First-principles data

formula & space group & method & result \\
\hline
NiHf2N & Cmcm, No. 63 & r2SCAN meta-GGA & Bader volume averaged over Hf sites 13.6 Å³; Bader volume averaged over Ni sites 16.8 Å³; Bader volume averaged over N sites 11.8 Å³ \\
NbCoGe & Pnma & r2SCAN meta-GGA & Bader volume averaged over Nb sites 14.0 Å³; Bader volume averaged over Co sites 12.4 Å³; Bader volume averaged over Ge sites 15.5 Å³ \\
Y4NiIr2 & R-3m & r2SCAN meta-GGA & Bader volume averaged over Y sites 16.1 Å³; Bader volume averaged over Ni sites 20.1 Å³; Bader volume averaged over Ir sites 35.5 Å³ \\
Ga3Hf2 & Fdd2, No. 43 & r2SCAN meta-GGA & Bader volume averaged over Hf sites 15.7 Å³; Bader volume averaged over Ga sites 18.5 Å³ \\
Ti4Sr2O9F2 & C2/m, No. 12 & r2SCAN meta-GGA & Bader volume averaged over Sr sites 16.6 Å³; Bader volume averaged over Ti sites 6.9 Å³; Bader volume averaged over O sites 13.6 Å³; Bader volume averaged over F sites 13.0 Å³ \\
Ag2TeSe2S & Cmc21, No. 36 & r2SCAN+rVV10 & Bader volume averaged over Ag sites 22.6 Å³; Bader volume averaged over Te sites 29.7 Å³; Bader volume averaged over Se sites 30.0 Å³; Bader volume averaged over S sites 28.7 Å³ \\
V4CAs2N & P-3m1 & r2SCAN meta-GGA & Bader volume averaged over V sites 8.8 Å³; Bader volume averaged over C sites 11.3 Å³; Bader volume averaged over As sites 19.0 Å³; Bader volume averaged over N sites 10.4 Å³ \\
RhNi4Y & Cmmm, No. 65 & r2SCAN meta-GGA & Bader volume averaged over Y sites 14.2 Å³; Bader volume averaged over Ni sites 12.7 Å³; Bader volume averaged over Rh sites 18.6 Å³ \\
Re3U5C8 & P4/mbm, No. 127 & r2SCAN meta-GGA & Bader volume averaged over U sites 16.5 Å³; Bader volume averaged over Re sites 14.4 Å³; Bader volume averaged over C sites 11.0 Å³ \\
Ga3Sr3N5 & P-1, No. 2 & r2SCAN meta-GGA & Bader volume averaged over Sr sites 17.7 Å³; Bader volume averaged over Ga sites 10.1 Å³; Bader volume averaged over N sites 17.0 Å³ \\
In5Au6 & Cmmm, No. 65 & r2SCAN meta-GGA & Bader volume averaged over Au sites 23.4 Å³; Bader volume averaged over In sites 18.7 Å³ \\
Au6MgGe & I4/mmm, No. 139 & r2SCAN meta-GGA & Bader volume averaged over Mg sites 5.7 Å³; Bader volume averaged over Au sites 20.3 Å³; Bader volume averaged over Ge sites 15.3 Å³ \\
Sn3ZnAg12 & P4/mmm, No. 123 & r2SCAN meta-GGA & Bader volume averaged over Ag sites 18.0 Å³; Bader volume averaged over Zn sites 14.0 Å³; Bader volume averaged over Sn sites 20.6 Å³ \\
C28H34N8O4Se2 & P-1, No. 2 & r2SCAN+rVV10 & Bader volume averaged over C sites 8.3 Å³; Bader volume averaged over H sites 6.2 Å³; Bader volume averaged over O sites 17.4 Å³; Bader volume averaged over N sites 13.5 Å³; Bader volume averaged over Se sites 26.2 Å³ \\
RhGa2C4O4Cl7 & P-1, No. 2 & r2SCAN+rVV10 & Bader volume averaged over Ga sites 10.8 Å³; Bader volume averaged over Rh sites 19.1 Å³; Bader volume averaged over C sites 9.5 Å³; Bader volume averaged over O sites 19.5 Å³; Bader volume averaged over Cl sites 32.7 Å³ \\
AuSrBa & P3m1, No. 156 & r2SCAN+rVV10 & Bader volume averaged over Ba sites 42.7 Å³; Bader volume averaged over Sr sites 40.9 Å³; Bader volume averaged over Au sites 51.2 Å³ \\
Cs3PbBi2 & Ibam & r2SCAN+rVV10 & Bader volume averaged over Cs sites 45.0 Å³; Bader volume averaged over Pb sites 33.9 Å³; Bader volume averaged over Bi sites 61.9 Å³ \\
BaYSi4N7 & P63mc & r2SCAN meta-GGA & Bader volume averaged over Ba sites 21.9 Å³; Bader volume averaged over Y sites 12.1 Å³; Bader volume averaged over Si sites 3.5 Å³; Bader volume averaged over N sites 15.6 Å³ \\
V2TiP & Cmcm, No. 63 & r2SCAN meta-GGA & Bader volume averaged over Ti sites 11.1 Å³; Bader volume averaged over V sites 12.9 Å³; Bader volume averaged over P sites 17.9 Å³ \\
Tl3HSe2O8 & C2/m, No. 12 & r2SCAN meta-GGA & Bader volume averaged over Tl sites 28.6 Å³; Bader volume averaged over H sites 1.1 Å³; Bader volume averaged over Se sites 8.5 Å³; Bader volume averaged over O sites 16.4 Å³ \\
ZnP2O6 & Cc & r2SCAN meta-GGA & Bader volume averaged over Zn sites 10.4 Å³; Bader volume averaged over P sites 2.9 Å³; Bader volume averaged over O sites 17.0 Å³ \\
Ga6Pd4Y & P-6m2, No. 187 & r2SCAN meta-GGA & Bader volume averaged over Y sites 16.5 Å³; Bader volume averaged over Pd sites 19.7 Å³; Bader volume averaged over Ga sites 14.8 Å³ \\
C11H12ClN & P21, No. 4 & r2SCAN+rVV10 & Bader volume averaged over C sites 10.6 Å³; Bader volume averaged over H sites 5.7 Å³; Bader volume averaged over N sites 13.6 Å³; Bader volume averaged over Cl sites 35.5 Å³ \\
lead titanate (PbTiO3) & P21/c, No. 14 & r2SCAN meta-GGA & Bader volume averaged over Pb sites 21.9 Å³; Bader volume averaged over Ti sites 7.9 Å³; Bader volume averaged over O sites 15.9 Å³ \\
Zn6Sc2La & P6/mmm, No. 191 & r2SCAN meta-GGA & Bader volume averaged over La sites 21.6 Å³; Bader volume averaged over Sc sites 12.8 Å³; Bader volume averaged over Zn sites 20.5 Å³ \\
Co2ZrSi2 & I4/mmm, No. 139 & r2SCAN meta-GGA & Bader volume averaged over Zr sites 13.4 Å³; Bader volume averaged over Co sites 12.9 Å³; Bader volume averaged over Si sites 13.6 Å³ \\
Ga4Ag4Y3 & Immm, No. 71 & r2SCAN meta-GGA & Bader volume averaged over Y sites 16.3 Å³; Bader volume averaged over Ag sites 22.4 Å³; Bader volume averaged over Ga sites 21.1 Å³ \\
RhMgSc2 & P4/mmm, No. 123 & r2SCAN meta-GGA & Bader volume averaged over Sc sites 13.2 Å³; Bader volume averaged over Mg sites 22.2 Å³; Bader volume averaged over Rh sites 31.3 Å³ \\
AuCuO2 & P63/mmc, No. 194 & r2SCAN meta-GGA & Bader volume averaged over Cu sites 7.8 Å³; Bader volume averaged over Au sites 18.2 Å³; Bader volume averaged over O sites 10.4 Å³ \\
Co3O4 & Fd-3m & r2SCAN+U & Bader volume averaged over Co sites 8.3 Å³; Bader volume averaged over O sites 10.2 Å³ \\
Y8GeSe4S3 & R-3m & r2SCAN meta-GGA & Bader volume averaged over Y sites 15.8 Å³; Bader volume averaged over Ge sites 32.7 Å³; Bader volume averaged over Se sites 31.8 Å³; Bader volume averaged over S sites 27.7 Å³ \\
Cu2BaAs2 & I4/mmm, No. 139 & r2SCAN meta-GGA & Bader volume averaged over Ba sites 25.8 Å³; Bader volume averaged over Cu sites 14.2 Å³; Bader volume averaged over As sites 25.0 Å³ \\